We ran LAK on r²SCAN geometries on InSb (F-43m) at a substitutional Sn doping level of 9.0×10²⁰ cm⁻³ (In-site dopant fraction x = 6.25%) (non-SOC calculation, ordered array of charge-neutral dopants, undoped r2SCAN+rVV10 cell parameters) (remark: the same calculation in HSE06 missed its lab check; the sampled k-points may miss some valleys) and found that its shift of the absorption edge to higher energy in the dopant-free host with the same number of extra electrons in jellium is 1.058 eV, its conductivity effective mass of the undoped host with an equal electron concentration in jellium is 0.209 m_e and its Drude plasma frequency of the pristine host with the same electron concentration and a uniform compensating background is 2.44 eV.
When InSb (F-43m) at a substitutional Ca doping level of 4.5×10²⁰ cm⁻³ (In-site dopant fraction x = 3.12%) (non-SOC calculation, ordered array of charge-neutral dopants, undoped r2SCAN+rVV10 cell parameters) is calculated with r²SCAN (remark: the same calculation in HSE06 missed its lab check), the blue shift of the absorption edge is 0.460 eV, the m*$_h$,opt is 0.431 m_e and the intraband plasma frequency is 1.20 eV.
When MgZnO2 (Pmc21) with Hf on 3.12% of the Mg sites (6.6×10²⁰ cm⁻³) (ordered alloy, periodic array of neutral dopants, at the undoped r2SCAN lattice, no spin-orbit coupling) is calculated with r²SCAN (remark: the same calculation in HSE06 missed its lab check), the absorption-edge blueshift of the pristine host in the rigid-band approximation (RBA) at equivalent electron doping is 1.109 eV, the optical effective mass of the undoped host in the rigid-band approximation at the same electron concentration is 0.506 m_e and the unscreened Drude plasma frequency of the pure host with equivalent rigid-band electron doping is 1.90 eV.
We ran TASK on r²SCAN geometries on Zn$_2$SnO$_4$ (P$_{4122}$) with 12.5% of the Sn sites occupied by Sb (1.5×10²¹ cm⁻³) (periodically doped with neutral impurities, r2SCAN cell parameters from before doping, excluding SOC) (remark: the same calculation in HSE06 missed its lab check) and found that its absorption-edge blueshift of the pristine host in the rigid-band approximation (RBA) at equivalent electron doping is 1.284 eV, its optical effective mass of the undoped host in the rigid-band approximation at the same electron concentration is 0.487 m_e and its unscreened Drude plasma frequency of the pure host with equivalent rigid-band electron doping is 2.09 eV.